Formula, System, Method, Remark, Result
OH-terminated amorphous SiO2 (4.1 OH nm⁻²), "bis(N,N'-diisopropylacetamidinato)cobalt adsorbed on a full inhibitor layer of (dimethylamino)trimethylsilane (bound by SiMe3(NMe2) + H* → SiC3H9* + C2H7N; 2.8 per nm²), less one molecule per cell,, surface cell area 1.45 nm²", transition-state theory on HSE06-D3(BJ)//r2SCAN+rVV10, not checked against measurements; one patch of a glass that a learned potential made; the slab has a lower form; with estimated vibrations, log10 of the molecular desorption rate constant in s⁻¹ at 150 °C 11.2; log10 of the molecular desorption rate constant in s⁻¹ at 250 °C 12.9
bare tungsten(110), "Si2Cl6 adsorbed on a full inhibitor layer of butanethiol (bound by BuSH → C4H9S* + ½ H2; 6.1 per nm²), less one molecule per cell,, surface cell area 1.48 nm²", transition-state theory on r2SCAN+rVV10, not checked against measurements; the reference layer relaxed to a lower form; with estimated vibrations, log10 of the molecular desorption rate constant in s⁻¹ at 250 °C 12.9